Computed values

In3N2P in #156 / r2SCAN+SOC / average DOS within approximately ±0.4 eV of the Fermi level: 0.065 states/eV per atom
TiRu3Al2 in #123 / r2SCAN+D3(BJ)+SOC / average DOS within approximately ±0.4 eV of the Fermi level: 0.587 states/eV per atom
MgZr2As2 in #127, W atom occupying a Zr lattice site, 1 in 12 / DFT-r2SCAN / average DOS within approximately ±0.4 eV of the Fermi level: 0.497 states/eV per atom
NbRhPtCu in #119 / DFT (LDA) / average DOS within approximately ±0.4 eV of the Fermi level: 0.442 states/eV per atom
HfZrSeTe3 in Cm, I substituting for Te (site 2 of 3), 1 in 18 / mBEEF / average DOS within approximately ±0.4 eV of the Fermi level: 0.263 states/eV per atom
CuZnRhO4 in #74, Cd atom occupying a Zn lattice site, 1 in 4 / DFT (LDA) / average DOS within approximately ±0.4 eV of the Fermi level: 0.622 states/eV per atom
In4BiSb3 in #107 / DFT-PBEsol / average DOS within approximately ±0.4 eV of the Fermi level: 0.338 states/eV per atom / InBi–InSb mixing energy (P4/nmm endmembers as reference): 2.013 meV per atom
Hf2TiInC in #10, Pb atom occupying an In lattice site, 1 in 6 / DFT-HSE06 / average DOS within approximately ±0.4 eV of the Fermi level: 0.474 states/eV per atom